Simulation summary

ZrLi2S3 (C2/c) by r2SCAN with spin-orbit coupling => r2SCAN valence-band split-off energy 0.109 eV, r2SCAN spin splitting at the valence band maximum 0.000 meV, r2SCAN-calculated Rashba SOC parameter α of the VB edge 0.00 eV Å, r2SCAN spin splitting at the conduction band minimum 0.000 meV, r2SCAN Rashba coefficient αR at the CBM 0.00 eV Å
chalcopyrite copper indium ditelluride by r²SCAN => theoretical density 5.94 g/cm3, decomposition energy (negative if stable) -43 meV atom⁻¹, cohesive energy per atom 3.07 eV per atom; vs observed: density = 6.1 g/cm³ (chalcopyrite), cohesive energy = 2.78 eV per atom (heat of atomization)
VMgO2 (C2/m) by PBE+D3 => calculated minimum vertical gap between the valence and conduction bands 0.55 eV
AgNaCsF6 (P4/nmm) by r²SCAN => formation energy per atom -1.93 eV per atom
Cs2CrF4 (C2/m) by r2SCAN+U => highest magnetic moment on any atom 2.95 μB, μ_0M_s 0.00 T, min(E_non-FM) − EFM -1 meV per magnetic atom
H3OI (R3m) by HSE06 => calculated minimum vertical gap between the valence and conduction bands 4.91 eV
K9Pb (P-1) by r²SCAN => atomic volume 68.7 Å³ per atom
W3BiO9 (P6/mmm) by r²SCAN => formation energy per atom -2.06 eV per atom
FeCsBr4 (Pnma) by r2SCAN+U+rVV10 => theoretical density 3.84 g/cm3, decomposition energy (negative if stable) 11 meV atom⁻¹
VZnF4 (I41md), start: HSE06 by DFT (HSE06) => HSE06 starting-point band gap for G0W0 2.49 eV
Al3VO12H12 (P1) by r2SCAN+rVV10 => theoretical density 2.92 g/cm3, decomposition energy (negative if stable) 5 meV atom⁻¹, cohesive energy per atom 4.66 eV per atom
Li2PbO3 (C2/m) by PBE => net spin moment 0.00 μB per atom
CuMgAlCl6 (P1) by r2SCAN+rVV10 => net spin moment 0.00 μB per atom
LuTlTe2 (R-3m) by r2SCAN+rVV10 => theoretical density 7.99 g/cm3, decomposition energy (negative if stable) -50 meV atom⁻¹, cohesive energy per atom 4.14 eV per atom; vs observed: density = 7.73 g/cm³ (α-NaFeO2 type, X-ray density)
AuPd2RbS4 (Cmmm) by r2SCAN+rVV10 => atomic volume 26.8 Å³ per atom
Mg4GdCa4 (I4/mmm) by PBE => net spin moment 0.00 μB per atom